Computed values

Crystal & System & Functional & Remark & C_Q(¹⁷O) [MHz] \\
\hline
amorphous InGaZnO4 & O atom (bonded to 3 In and 1 Zn; 2.94 Å from the defect) at an O vacancy (charge 0; the missing O was bonded to 1 In, 1 Ga and 2 Zn; nearest metals In at 1.7 Å, Ga at 1.7 Å, Zn at 2.4 Å, Zn at 2.8 Å and In at 3.6 Å) & HSE06 on r²SCAN geometries & such values missed their lab check; a learned potential made the glass & -1.32 \\